r2SCAN+SOC predicts that a hafnium substitutional on molybdenum in cubic perovskite BaMoO3 (1-in-8 replacement) has a near-Fermi-level density of states (DOS, window half-width ≈ 0.4 eV) of 0.378 states/eV per atom.
DFT (PBEsol) gives SrAg2 (C2/c, #15) a near-Fermi-level density of states (DOS, window half-width ≈ 0.4 eV) of 0.390 states/eV per atom.
As measured, BaO (Fm-3m) has a longitudinal speed of sound of 4.523 km/s (rock salt, 298 K, adiabatic, Hill average of single-crystal constants, ultrasonic pulse), a transverse speed of sound of 2.436 km/s (rock salt, single crystal, 298 K, Hill average from single-crystal constants, ultrasonic pulse) and a Debye temperature of 291 K (NaCl type, from elastic constants). rigid-ion Morse (force field) gives rock-salt BaO a longitudinal wave speed cL in a polycrystal of 3.969 km/s, a vt (polycrystal) of 2.186 km/s and a θD^el of 263.6 K.
DFT (PBEsol) predicts that a neutral nickel-on-phosphorus antisite in UNi2P2 (I4/mmm, #139) (supercell of 25 atoms) has a near-Fermi-level density of states (DOS, window half-width ≈ 0.4 eV) of 1.355 states/eV per atom, a spin polarization near EF of 44.72 %, a net spin magnetization integrated over the cell of 7.812 Bohr magnetons and a max. atomic spin moment ms of 1.354 Bohr magnetons.
DFT (LDA) predicts that a 2D slab of PtSnMoS6 (P312, #149) (2-layer stack) has an electron affinity of 5.68 eV.
DFT (r2SCAN) gives a neutral titanium-on-aluminum antisite (next to 2 Co and 6 Ni) in TiCoNi4Al4 (P1, #1) (supercell of 30 atoms) a near-Fermi-level density of states (DOS, window half-width ≈ 0.4 eV) of 0.535 states/eV per atom.
DFT (r2SCAN) predicts that an iron substitutional on nickel in Sc2MnNi2 (C2/m, #12) (1-in-12 replacement) has a near-Fermi-level density of states (DOS, window half-width ≈ 0.4 eV) of 0.722 states/eV per atom, a spin polarization near EF of -2.14 %, a net spin magnetization integrated over the cell of 1.509 Bohr magnetons and a max. atomic spin moment ms of 3.833 Bohr magnetons.
DFT (PBEsol) gives Sc5S2 (C2/c, #15) a calculated bandgap of 0.00 eV.
v2-sregTM gives Ag substituting for Ir (site 2 of 3) in Ir5Rh4Co (P4/mmm) (20% Ag) a near-Fermi-level density of states (DOS, window half-width ≈ 0.4 eV) of 1.149 states/eV per atom, a spin polarization near EF of -6.85 %, a net spin magnetization integrated over the cell of 2.25 Bohr magnetons and a max. atomic spin moment ms of 1.873 Bohr magnetons.
hybrid DFT (HSE06) predicts that a (10-10) surface slab of ScPd2Sn (roughly 12 angstroms thick, using the ordered phase's crystallographic axes, outermost palladium atoms replaced by platinum) has a calculated bandgap of 0.00 eV.
DFT (r2SCAN) predicts that LaPdAg2In4(10-10) (R-3m, #166) (d_slab = 5.4 Å) has an average nearest-neighbor distance of 2.874 angstrom, a slab thickness d between the centres of the outermost atoms of 5.150 angstrom and a shortest nearest-neighbor distance of 2.731 angstrom.
hybrid DFT (HSE06) predicts that an aluminum substitutional on mercury (site 2 of 4) in BeHg2Te3 (P1, #1) (1-in-8 replacement) has a calculated maximum bandgap in the neighbourhood of the Fermi energy of 0.818 eV and a calculated electronic gap between occupied and empty levels of 0.000 eV.
DFT (PBEsol) gives Ir2Zn2B (P4/mbm) a C33 of 310.1 GPa, a C44 of 61.11 GPa, a νH of 0.350, a longitudinal wave speed cL in a polycrystal of 4.879 km/s, a vt (polycrystal) of 2.343 km/s and a θD^el of 332.0 K.
DFT (PBEsol) predicts that TaMoSi (Pnma) has an average volume per atom of 15.1 Å^3/atom.
DFT (PBEsol) gives a neutral Ni vacancy (site 3 of 4) in TaFe2Ni9 (P4/mmm) (48-atom cell) an avg. 1NN radial relaxation around the defect (+ outward, − inward) of -0.024 angstrom and a maximum change in position of a host atom of 0.037 angstrom.
DFT (PBEsol) gives Ti3Pd3SiGe2 (P-62m, #189) a near-Fermi-level density of states (DOS, window half-width ≈ 0.4 eV) of 0.645 states/eV per atom and a mixing energy relative to TiPdGe and TiPdSi in the P-62m structure of -13.02 meV/atom.
HSE06+D3(BJ) predicts that AgNCO (P21/m, #11) has a calculated maximum bandgap in the neighbourhood of the Fermi energy of 4.466 eV and a calculated electronic gap between occupied and empty levels of 4.466 eV.
DFT (LDA) predicts that Sc2TiO5(001) (Cmcm, #63) (d_slab = 5.0 Å) has an ionization potential (IP) of 5.29 eV.
hybrid DFT (HSE06) predicts that IrCo5(10-10) (P-62m, #189) (d_slab = 15.1 Å) has a near-Fermi-level density of states (DOS, window half-width ≈ 0.2 eV) of 0.220 states/eV per atom, a spin polarization near EF of -3.92 % and a max. atomic spin moment ms of 2.158 Bohr magnetons.
DFT (PBEsol) gives a germanium substitutional on gallium (8-fold site) in Au8Ga3Sn2 (C2/m, #12) (1-in-6 replacement) a near-Fermi-level density of states (DOS, window half-width ≈ 0.4 eV) of 0.312 states/eV per atom.
hybrid DFT (HSE06) gives MgBeSn2P4 (I-4, #82) a calculated maximum bandgap in the neighbourhood of the Fermi energy of 1.928 eV and a calculated electronic gap between occupied and empty levels of 1.928 eV.
DFT (LDA) gives ScZrCoSi2(001) (C2/m, #12) (d_slab = 8.2 Å) a near-Fermi-level density of states (DOS, window half-width ≈ 0.2 eV) of 1.004 states/eV per atom.
r2SCAN+D3(BJ)-ATM gives Hf2GaN(11-20) (R3m, #160) (d_slab = 4.8 Å) an electron work function of 3.58 eV.
DFT (r2SCAN) gives the (11-20) surface of Ti4InSnC2 (P-6m2) (7.8 Å film) an electron work function of 3.55 eV.
DFT (LDA) gives KScO2 (P63/mmc, #194) a calculated minimum vertical band gap of 4.076 eV.
hybrid DFT (HSE06) predicts that Ir2AlGaO8 (Imm2) has a near-Fermi-level density of states (DOS, window half-width ≈ 0.4 eV) of 0.165 states/eV per atom and a mixing energy relative to IrGaO4 and IrAlO4 in the I41md structure of 2.300 meV/atom.
DFT (LDA) gives a (100) surface slab of Fe2Pt2Ni5 (roughly 12 angstroms thick, using the ordered phase's crystallographic axes, outermost nickel atoms replaced by palladium) a net magnetic moment μ of 0.97 μB per atom.
hybrid DFT (HSE06) predicts that a neutral oxygen vacancy (next to 2 Bi and 1 In) in InBiO4 (P2/c, #13) (supercell of 24 atoms) has a calculated maximum bandgap in the neighbourhood of the Fermi energy of 1.531 eV and a calculated electronic gap between occupied and empty levels of 1.531 eV.
DFT (r2SCAN) gives PdNiGeSi(100) (Pmn21, #31) (d_slab = 8.3 Å) an electron work function of 4.67 eV.
MACE-MPA-0 (machine-learned potential) gives Ba4GaGe7 (P-6m2, #187) (remark: doubtful: the cell and its end members may not have kept one structure) a mixing energy relative to BaGa2 and BaGe2 in the P6/mmm structure of -8.197 meV/atom.
r2SCAN+rVV10 gives FeP4(001) (C2221, #20) (d_slab = 10.9 Å) a surface energy per unit area of 1.48 J m-2.
hybrid DFT (HSE06) gives a neutral titanium-on-niobium antisite (next to 4 Nb and 10 Ti) in Ti5Nb5Mo2 (C2/m, #12) (supercell size: 36 atoms, reference: pure elements) (remark: doubtful: it includes the strain energy of another functional's geometry) an E_f of 0.17 eV.